Simulation summary

compound & space group & case & method & remark & result \\
\hline
RuGa2 & Fddd & - & HSE06 hybrid DFT & - & calculated least direct gap 1.50 eV \\
monoclinic Be1 F6 K1 Sb1 & P2_1 & - & HSE06 hybrid DFT & - & calculated band gap 6.71 eV \\
monoclinic Br6 Li1 Rb2 V1 & C2/m & - & r2SCAN+rVV10 & - & density 4.04 g/cm³; energy above competing phases -8 meV/atom; cohesive energy 3.36 eV/atom \\
Ti3VC2N2 & I4/mmm & - & r2SCAN meta-GGA & - & density 5.39 g/cm³; cohesive energy 6.79 eV/atom; states at Fermi level 0.37 per eV per atom \\
orthorhombic C1 Gd1 P1 Ru2 & Cmcm & - & r2SCAN meta-GGA & - & density 9.08 g/cm³; energy above competing phases -38 meV/atom; cohesive energy 6.28 eV/atom; states at Fermi level 0.32 per eV per atom \\
orthorhombic Br1 H2 O2 Sc1 & Pna2_1 & - & r2SCAN+rVV10 & - & volume 13.4 Å³ per atom \\
U3ON2S3 & Pmmn & - & r2SCAN+rVV10 & - & density 9.89 g/cm³; energy above competing phases 4 meV/atom; cohesive energy 6.52 eV/atom; states at Fermi level 0.22 per eV per atom \\
orthorhombic Al1 B2 Cr3 & Pmm2 & nonmagnetic calculation & r2SCAN meta-GGA & - & bulk modulus 231 GPa \\
CaScIrO6 & P21 & - & r2SCAN+rVV10 & - & volume 12.7 Å³ per atom \\
K2NiF4-type Sr2FeO4 & - & - & r2SCAN meta-GGA & the magnetic order is undecided & net magnetic moment 0.54 μB per atom \\
Fe2RhSi & R-3m & - & r2SCAN meta-GGA & - & lead of parallel spins with both orders on one structure 154.9 meV per magnetic atom; change of the lead of parallel spins for each 1% more volume -4.36 meV per magnetic atom; excess volume of parallel spins over the opposed order -1.44 %; size of the moments with parallel spins over that in the opposed order 1.04 \\
orthorhombic La2 Ni1 Pd1 & Amm2 & nonmagnetic calculation & r2SCAN meta-GGA & - & volume 24.3 Å³ per atom \\